titanium niobium antimonide (Ti3NbSb) (P-1, No. 2) | DFT-r2SCAN | ρλ figure of merit along the worst transport axis: 39.3 ×10⁻¹⁶ Ω m²
intermetallic Ba2PtBi3 (Fmmm, No. 69) | r2SCAN+rVV10 | ρλ figure of merit along the worst transport axis: 97.5 ×10⁻¹⁶ Ω m²
intermetallic Zr3NbAl12 (P4mm, No. 99) | DFT-r2SCAN | ρλ figure of merit along the worst transport axis: 43.7 ×10⁻¹⁶ Ω m²
yttrium palladium silicide (Y2PdSi3) (P6/mmm, No. 191) | DFT-r2SCAN | ρλ figure of merit along the worst transport axis: 23.1 ×10⁻¹⁶ Ω m²
lanthanum iron boride (La3Fe13B2) (P6/mmm, No. 191) | DFT-r2SCAN | ρλ figure of merit along the worst transport axis: 22.2 ×10⁻¹⁶ Ω m² | spin polarization of the current: 48 %
Ti2In (I4/mmm) | DFT-r2SCAN | ρλ figure of merit along the worst transport axis: 41.1 ×10⁻¹⁶ Ω m²
intermetallic Co14IrPt (P4/mmm, No. 123) | DFT-r2SCAN | ρλ figure of merit along the worst transport axis: 9.14 ×10⁻¹⁶ Ω m² | spin polarization of the current: 56 %
yttrium cobalt silicide (Y3Co7Si2) (R-3m, No. 166) | DFT-r2SCAN | ρλ figure of merit along the worst transport axis: 31.7 ×10⁻¹⁶ Ω m²
Sc5MgAs6 (C2/m) | DFT-r2SCAN | ρλ figure of merit along the worst transport axis: 35.5 ×10⁻¹⁶ Ω m²
intermetallic Ca2Au5Zn4 (Immm, No. 71) | DFT-r2SCAN | ρλ figure of merit along the worst transport axis: 24.9 ×10⁻¹⁶ Ω m²
La2MgZn (P4/mmm) | DFT-r2SCAN | ρλ figure of merit along the worst transport axis: 21.2 ×10⁻¹⁶ Ω m²
tantalum niobium zinc carbide (Ta4Nb2Zn3C3) (C2/c, No. 15) | DFT-r2SCAN | ρλ figure of merit along the worst transport axis: 35.0 ×10⁻¹⁶ Ω m²
platinum niobium germanide (Pt2NbGe) (Pmma, No. 51) | DFT-r2SCAN | ρλ figure of merit along the worst transport axis: 18.3 ×10⁻¹⁶ Ω m²
lanthanum nickel palladium arsenide (La2Ni4PdAs3) (P-4m2, No. 115) | DFT-r2SCAN | ρλ figure of merit along the worst transport axis: 47.5 ×10⁻¹⁶ Ω m²
LaGa3Ge (Cmcm) | DFT-r2SCAN | ρλ figure of merit along the worst transport axis: 32.3 ×10⁻¹⁶ Ω m²
Zr4FeIr (I422) | DFT-r2SCAN | ρλ figure of merit along the worst transport axis: 24.5 ×10⁻¹⁶ Ω m²
intermetallic Ti5TaIr2 (P-4m2, No. 115) | DFT-r2SCAN | ρλ figure of merit along the worst transport axis: 21.3 ×10⁻¹⁶ Ω m²
BaSbTeO6 (P312) | DFT-r2SCAN | ρλ figure of merit along the worst transport axis: 387 ×10⁻¹⁶ Ω m² | spin polarization of the current: -45 %
intermetallic Zr5Ru4In (P4/mmm, No. 123) | DFT-r2SCAN | ρλ figure of merit along the worst transport axis: 39.5 ×10⁻¹⁶ Ω m²
USbTe (P4/nmm) | r2SCAN+rVV10 | ρλ figure of merit along the worst transport axis: 236 ×10⁻¹⁶ Ω m² | spin polarization of the current: -74 %
Cr3Fe (P2/m) | DFT-r2SCAN | ρλ figure of merit along the worst transport axis: 138 ×10⁻¹⁶ Ω m²
intermetallic Sr6PtAg2 (P21/c, No. 14) | DFT-r2SCAN | ρλ figure of merit along the worst transport axis: 51.8 ×10⁻¹⁶ Ω m²
Ca2TiRh5Si2 (P4/mbm) | DFT-r2SCAN | ρλ figure of merit along the worst transport axis: 46.8 ×10⁻¹⁶ Ω m²
intermetallic BaFe2Ga9 (P6/mmm, No. 191) | DFT-r2SCAN | ρλ figure of merit along the worst transport axis: 72.0 ×10⁻¹⁶ Ω m²
intermetallic TaVMn2 (Pmma, No. 51) | DFT-r2SCAN | ρλ figure of merit along the worst transport axis: 17.9 ×10⁻¹⁶ Ω m² | spin polarization of the current: -11 %
magnesium platinum antimonide (MgPt6Sb) (P4/mmm, No. 123) | DFT-r2SCAN | ρλ figure of merit along the worst transport axis: 19.0 ×10⁻¹⁶ Ω m²
Zr4InSnC2 (P-6m2) | DFT-r2SCAN | ρλ figure of merit along the worst transport axis: 36.7 ×10⁻¹⁶ Ω m²
cobalt tin sulfide (CoSnS) (Pmn21, No. 31) | DFT-r2SCAN | ρλ figure of merit along the worst transport axis: 47.0 ×10⁻¹⁶ Ω m²
ScFeGa (Imma) | DFT-r2SCAN | ρλ figure of merit along the worst transport axis: 20.3 ×10⁻¹⁶ Ω m² | spin polarization of the current: 59 %
intermetallic Au3In2Ga2 (C2/m, No. 12) | DFT-r2SCAN | ρλ figure of merit along the worst transport axis: 17.2 ×10⁻¹⁶ Ω m²
intermetallic La2MgIr3Al4 (P-4m2, No. 115) | DFT-r2SCAN | ρλ figure of merit along the worst transport axis: 36.3 ×10⁻¹⁶ Ω m²
YPtGe2 (Immm) | DFT-r2SCAN | ρλ figure of merit along the worst transport axis: 44.5 ×10⁻¹⁶ Ω m²